Calculated properties

compound	system	method	remark	total ionisation cross section σ_ion for 70 eV electrons [Å²]	total ionisation cross section σ_ion for 100 eV electrons [Å²]	total ionisation cross section σ_ion for 200 eV electrons [Å²]	total ionisation cross section σ_ion for 500 eV electrons [Å²]	total ionisation cross section σ_ion for 1000 eV electrons [Å²]
gaseous NbH3	name: niobium trihydride	binary-encounter-Bethe (BEB) theory on Hartree-Fock orbitals with an ωB97M-V threshold	not checked against measurements; Hartree-Fock's electronic state may differ from DFT's; a structure keeps a stray imaginary mode	7.27	6.80	5.16	2.94	1.76